Calculated properties

At the RPBE//rev-vdW-DF2 level, Ta(NH2)(HI) adsorbed on N-terminated ε-TaN(10-11) (remark: the same calculation in rev-vdW-DF2 missed its lab check) shows an E_f (vs. Ta(s), HI(g), NH3(g), H2(g)) of -0.43 eV.
According to RPBE//rev-vdW-DF2, COH* on the Mo/N-terminated β-Mo2N(001) surface (remark: the same calculation in rev-vdW-DF2 missed its lab check) has a formation energy (gas-phase references: CH4, H2O, H2) of 1.75 eV.
At the r2SCAN+rVV10//rev-vdW-DF2 level, Ir(CH3C(O)CC(CH3)O)(CO)2 adsorbed on Ir(111) precovered with 5.6 CO per nm² (1.61 nm² cell) (remark: the same calculation in rev-vdW-DF2 missed its lab check on clean surfaces) shows an E_f (vs. Ir(s), CH4(g), H2O(g), H2(g)) of 8.39 eV and an adsorption energy relative to that on the clean surface (positive = destabilized) of 0.65 eV.
According to HSE, the nitrogen-on-oxygen substitutional defect in InGaZnO4 (amorphous, low density, 5.24 g/cm³) (at an O site originally bonded to Ga at 1.86 Å, Ga at 1.90 Å, Zn at 2.03 Å, Zn at 2.27 Å, Fermi level at the conduction band minimum, against ½N2 and ½O2) (remark: a learned potential made the glass; not checked against measurements, and a related check on crystals missed; one site in one model) has a formation energy in charge state -1 of 3.33 eV.
At the r2SCAN+rVV10//rev-vdW-DF2 level, rhodium acetylacetonate Rh(acac)2 on rhodium (111) precovered with silicon at 15.9 atoms/nm² (1.57 nm² cell, acac: acetylacetonate) (remark: the same calculation in rev-vdW-DF2 missed its lab check on clean surfaces; the slab's lower magnetic state isn't used) shows an E_f (vs. Rh(s), CH4(g), H2O(g), H2(g)) of 8.43 eV.
At the RPBE//rev-vdW-DF2 level, W(C2H5)F2 adsorbed on W(110) (remark: the same calculation in rev-vdW-DF2 missed its lab check) shows an E_f (vs. W(s), CH4(g), HF(g), H2(g)) of -0.02 eV.
According to RPBE//rev-vdW-DF2, surface-bound SiF2I on silicon-terminated CoSi2(111) (remark: the same calculation in rev-vdW-DF2 missed its lab check) has a ΔEf [HF(g)/SiH4(g)/HI(g)/H2(g) reference] of -3.19 eV.
According to HSE, O_i defect in amorphous In-Ga-Zn oxide, cation ratio In:Ga:Zn = 3:2:1 (at a site where it rests at charge 0 as a peroxide ion, with O bonded to In at 2.13 Å, and O bonded to In at 2.26 Å, In at 2.36 Å, In at 2.37 Å, Fermi level at the conduction band minimum, against ½O2) (remark: a learned potential made the glass; not checked against measurements, and a related check on crystals missed; a single hole may be bound too weakly; one site in one model) has a formation energy in charge state -1 of 0.74 eV.
At the r2SCAN+rVV10//rev-vdW-DF2 level, Pt(MeCp)(CH3)2 adsorbed on Si-terminated PtSi(011) (axes b < a < c) (remark: the same calculation in rev-vdW-DF2 missed its lab check) shows a formation energy with Pt(s), CH4(g) and H2(g) as reference states of 7.02 eV.
According to HSE, vacant O site in amorphous In–Zn oxide (In:Zn = 1:5) (mean over sites, Fermi level at the conduction band minimum, against ½O2) (remark: a learned potential made the glass; not checked against measurements; some of its traps are shallow in r2SCAN, and may ionise in a larger cell) has a formation energy in charge state 0 of 3.50 eV.
At the HSE06 (relaxed in HSE06) level, a-Ga2O3:F_i (at a site where it rests at charge -1 as a fluoride ion, with F bonded to Ga at 1.86 Å, Ga at 2.23 Å, Fermi level at the conduction band minimum, against ½F2) (remark: a learned potential made the glass; not checked against measurements; one site in one model) shows a formation energy in charge state -1 of -3.45 eV.
At the optB88-vdW//rev-vdW-DF2 level, adsorbed Al(N(CH3)2)Br on Al3Sc(111) with mixed Al/Sc termination (remark: the same calculation in rev-vdW-DF2 missed its lab check) shows an energy of formation from Al(s), HBr(g), CH4(g), NH3(g) and H2(g) of -1.19 eV.
According to r²SCAN, nitrogen incorporated in place of oxygen in the amorphous In2O3 network (at an O site originally bonded to In at 2.02 Å, In at 2.10 Å, In at 2.16 Å, Fermi level at the conduction band minimum, against ½N2 and ½O2) (remark: a learned potential made the glass; not checked against measurements, and a related check on crystals missed; one site in one model; in a larger cell the conduction band may take its electrons) has a formation energy in charge state -1 of 4.80 eV.
According to HISS, interstitial fluorine in amorphous indium zinc oxide (In:Zn = 1:3) (at a site where it rests at charge -1 as a fluoride ion, with F bonded to Zn at 2.00 Å, In at 2.36 Å, In at 2.47 Å, Fermi level at the conduction band minimum, against ½F2) (remark: a learned potential made the glass; not checked against measurements; one site in one model) has a formation energy in charge state -1 of -3.51 eV.
At the rev-vdW-DF2 level, surface-bound PO on silicon-terminated Mo3Si(110) (remark: this method missed its lab check) shows a formation energy (gas-phase references: H2O, PH3, H2) of -1.22 eV.
At the rev-vdW-DF2 level, SiN(CH3)2 adsorbed on Mo(111) (remark: this method missed its lab check) shows a ΔEf [CH4(g)/NH3(g)/SiH4(g)/H2(g) reference] of -0.98 eV.